Within DFT-HSE06, the Hf–vacancy pair moving on the Ge sublattice in rutile GeO2 [P42/mnm, No. 136] (path: the lowest for long-range travel along one line, charge -4) (remark: a rival form or path lies close; not checked against measurements) is found to have a migration volume (positive if pressure raises the barrier) of 1.5 Å³, a slope of the migration barrier with tensile biaxial strain in the (001) plane of 85 meV/%, a slope of the migration barrier with tensile strain under uniaxial stress along [100] (minimum over orientations) of -21 meV/% and a slope of the migration barrier with tensile strain under uniaxial stress along [100] (maximum over orientations) of 68 meV/%.